DFT-r2SCAN predicts that InP (F-43m) (in tension along [100], other stresses relaxed) (remark: on a coarse k-mesh that may miss the band edges) has a band-gap energy at the highest point of the r2SCAN stress–strain curve of 0.00 eV.